Computed values

crystal, case, theory, remark, ¹⁷O quadrupole coupling constant (C_Q) [MHz]
amorphous InGaZnO4 of low density (5.53 g/cm³), "O atom (bonded to 1 Ga and 2 Zn; 3.61 Å from the defect) at an O vacancy (charge 0; the missing O was bonded to 1 In and 2 Ga; nearest metals Ga at 1.5 Å, In at 1.7 Å, Ga at 2.5 Å, Zn at 3.3 Å and In at 3.4 Å)", HSE06 on r2SCAN geometries, such values missed their lab check; a learned potential made the glass, 4.66